LaAu₂Sn in Fm3̄m, cubic | r²SCAN | formation energy -0.74 eV/atom
Zn2InGa8 in Cm | r²SCAN | states at the Fermi level per eV per atom of its element (Zn 3d) 0.012 | states at the Fermi level per eV per atom of its element (In 5s) 0.11 | states at the Fermi level per eV per atom of its element (In 5p) 0.28 | states at the Fermi level per eV per atom of its element (Ga 4s) 0.093 | states at the Fermi level per eV per atom of its element (Ga 4p) 0.24
Y₆Ni₂Ru in Immm, orthorhombic | r²SCAN | colour CIELAB (L*) 79 | colour CIELAB (a*) 1 | colour CIELAB (b*) 1 | colour CIELAB (C*) 1
Li₃Ni(PO₄)₂ in C2/m, monoclinic | r2SCAN+U | mean Bader charge (Li) 0.91 e | mean Bader charge (Ni) 1.51 e | mean Bader charge (P) 3.87 e | mean Bader charge (O) -1.50 e
C₄H₁₂N₄O₆ in C2/c, monoclinic | r2SCAN+rVV10 | elastic constant (C46) 3.0 GPa
CaFe₃Ge₂ in P6₃/mmc, hexagonal | r²SCAN | mean Bader charge (Ca) 1.38 e | mean Bader charge (Fe) 0.07 e | mean Bader charge (Ge) -0.80 e
BaAu3In3 in Pmmn | r²SCAN | mean Bader basin volume (Ba) 26.3 Å³ | mean Bader basin volume (Au) 26.5 Å³ | mean Bader basin volume (In) 21.3 Å³
C26H34N2O4 in P1 | r2SCAN+rVV10 | mean electron effective mass 17.00 m_e
MnSnO4 in I-4m2 | r2SCAN+U | colour CIELAB (L*) 47 | colour CIELAB (a*) 10 | colour CIELAB (b*) -10 | colour CIELAB (C*) 14
MnAl₂I₂Br₆ in C2/m, monoclinic | r2SCAN+U+rVV10 shifted to the HSE06 gap | onset of direct absorption at 1 per μm 4.46 eV | computed onset above band gap 0.09 eV | onset of direct absorption at 10 per μm 5.21 eV | direct absorption at 589 nm 0.00 per μm | efficiency of an ideal solar cell 0.5 μm thick by direct absorption 0.0 %
KCeVS₄ in P2₁/m, monoclinic | r2SCAN+rVV10 | mean Bader basin volume (K) 21.2 Å³ | mean Bader basin volume (Ce) 20.1 Å³ | mean Bader basin volume (V) 10.1 Å³ | mean Bader basin volume (S) 31.3 Å³
MgZnTe₂ in Cm, monoclinic | r2SCAN+rVV10 | nearest neighbours (Zn–Te) 2.63 Å | nearest neighbours (Mg–Te) 2.75 Å